PtAl₂ [Fm3̄m, #225], fluorite-type structure, in compression along [110], other stresses relaxed; r2SCAN (remark: past the first instability in r2SCAN); min. Al-Al distance at max. stress (neighbors defined at zero strain): 2.88 angstrom; maximum Al-Al distance at maximum stress among pairs that are neighbors at zero strain: 3.28 angstrom; smallest platinum–aluminum separation at maximum stress between atoms that were neighbours at zero strain: 2.54 angstrom; max. Pt-Al interatomic distance at max. stress (zero-strain neighbor list): 2.56 angstrom